First-principles data

Within HSE06 ΔSCF on r²SCAN+rVV10 geometries, a surface Hf atom (bonded to 3 O and 4 F, and to N of the adsorbate; 2.6 Å below the adsorbate-free surface's top heavy atom) beside intact adsorbed SiMe2(NMe2)2 on non-crystalline HfO2 carrying 6.7 fluorine atoms per nm² of surface (coverage 0.84 per nm²) (remark: its lab check passed, but had no case like this; one small patch, and a learned potential made the glass; the surface is metastable, as it has a lower form; less sure for a transition metal in a compound) is found to have a XPS chemical shift of Hf 4f7/2 from the substrate component of 0.87 eV.